Computed values

Calculations on low-density amorphous InGaZnO4 (mass density 5.53 g/cm³) containing an H_i defect (sample #5, 168 atoms) with r²SCAN + transition-state theory (remark: a learned potential made the glass; the activation energy is too high, to judge by measurements) yield an activation energy of the defect's diffusivity (charge +1, 100 to 400 °C) of 1.40 eV and a log10 of the diffusivity's Arrhenius prefactor in cm²/s (charge +1, 100 to 400 °C) of -1.8.